First-principles data

Crystal & Symmetry & System & Method & Result \\
\hline
Zn2SiO4 & I-42d & - & HSE06 with spin-orbit coupling where it matters & effective mass of electrons 0.37 m0 \\
monoclinic AlGa₅Sr₂Ba₂O₁₂Te & C2, No. 5 & - & r²SCAN & theoretical VBM–CBM gap 2.45 eV \\
orthorhombic WVO₅ & Pnma, No. 62 & - & r2SCAN+U & D_calc 5.01 g cm⁻³ \\
tetragonal SnHfGeO₆ & P4₂nm, No. 102 & - & r²SCAN & ΔH_f -2.43 eV/atom \\
triclinic Be₃Zn₄MgTe₈ & P1, No. 1 & - & r2SCAN with the gap of HSE06, with independent particles & max. principal RI (λ = 633 nm) 2.79 \\
(202̄1) trigonal Nb₂Ti surface & P3̄m1, No. 164 & - & r2SCAN+rVV10 & E_surf 2.48 J m-2 \\
ScPdZn & Cmcm & (001) surface & r²SCAN & workfunction 3.97 eV \\
ilmenite-type ZnGeO3 & R-3 & - & DD-RSH-CAM with spin-orbit coupling & theoretical VBM–CBM gap 5.83 eV \\
orthorhombic BeOsYB & Pna2₁, No. 33 & temperature: 300, mass of: Os, mass: 101.1 & Boltzmann equation in r2SCAN, with Os's mass set to 101.1 & Tr(κ_ph)/3 at T = 300 K from the phonon Boltzmann equation at the r2SCAN level, with one atomic species assigned a different mass 22.93 W/(m·K); phonon thermal conductivity κ_ph in the highest-κ direction at 300 K, from the Boltzmann equation with r2SCAN and a modified mass for one element 24.44 W/(m·K); r2SCAN BTE phonon thermal conductivity κ_ph in the direction of poorest heat conduction at 300 K, with one element assigned a different mass 21.42 W/(m·K); κ_lat anisotropy ratio (max/min) at 300 K from the r2SCAN phonon BTE with mass substitution on a single element 1.14; κ_lat (avg., isotopically pure, 300 K, r2SCAN-BTE, mass of one element modified) 23.26 W/(m·K); mean phonon Γ/ω at 300 K (r2SCAN BTE, atomic mass of one species altered) 0.55 % \\
rhombohedral TiCu₄TeSe₃ & R3m, No. 160 & temperature: 300, bands: hse06, carriers: electrons, doping: 19 & AMSET without the carriers' screening of phonons (r2SCAN's bands fitted to HSE06's, with spin-orbit coupling) & electron mobility at 300 K (AMSET) 15 cm²/(V s); μ_e (AMSET, 300 K, second-best axis) 17 cm²/(V s); relative contribution of polar optical phonons to electron scattering in the pure crystal at 300 K 66 %; inverse electron lifetime due to polar phonons in the impurity-free crystal at 300 K 27.6 per ps; electron mobility at n = 10¹⁹ cm⁻³ and 300 K (AMSET) 9 cm²/(V s); electrical conductivity at an electron concentration of 10¹⁹ cm⁻³ and 300 K (AMSET) 14 S/cm \\
Cu2NiO3 & Pmmn & - & r2SCAN+U & modulus of elasticity in shear 65 GPa; Young's modulus 166 GPa \\
rhombohedral Nb₃HfO₆ & R3̄, No. 148 & - & r²SCAN & mean linear thermal expansion coefficient at 300 K within the full quasi-harmonic approximation (r2SCAN) 3.6 10⁻⁶/K; r²SCAN fraction of the positive part of CTE(300 K) compensated by modes with γ_i < 0 4 % \\